{"compound": "CuBiW2O8", "space_group": "P1", "system": "-1% biaxial strain in the (001) plane", "method": "PBEsol", "strain energy [meV/atom]": 1.540, "⟨σ_∥⟩ (tension positive) [GPa]": -1.864}